Calculated properties

Q: What does G0W0@ωB97X-D3(BJ)//ωB97X-D3(BJ) give for gaseous As(NH2)2 (name: diamidoarsenic) (remark: not checked against measurements)?
A: The EB of occupied level 7 (numbered from the HOMO, degenerate levels grouped) is 13.7 eV, the EB of occupied level 8 (numbered from the HOMO, degenerate levels grouped) is 16.5 eV, the EB of occupied level 9 (numbered from the HOMO, degenerate levels grouped) is 16.9 eV, the EB of occupied level 10 (numbered from the HOMO, degenerate levels grouped) is 18.6 eV, the EB of occupied level 11 (numbered from the HOMO, degenerate levels grouped) is 19.2 eV and the EB of occupied level 12 (numbered from the HOMO, degenerate levels grouped) is 26.4 eV.